Calculated properties

amorphous InGaZnO4, O atom (bonded to 1 In, 1 Ga and 2 Zn; 3.92 Å from the defect) at an O vacancy holding one H (charge +1; as H on metal; the missing O was bonded to 1 In, 2 Ga and 1 Zn; nearest metals Zn at 2.0 Å, Ga at 2.2 Å, In at 2.3 Å, Zn at 3.3 Å and Ga at 3.4 Å) by HSE06 on r2SCAN geometries (remark: such values missed their lab check; a learned potential made the glass; includes a lasting rearrangement of the glass) → quadrupole coupling C_Q of ¹⁷O 2.04 MHz